First-principles data

According to r²SCAN+D3(BJ)-ATM, ZnMg₅Ge₃O₁₂ (P1) (remark: doubtful: it includes the strain energy of another functional's geometry) has a formation energy referenced to the R-3 phases of Zn₂GeO₄ and Mg₂GeO₄ of -0.981 meV/atom.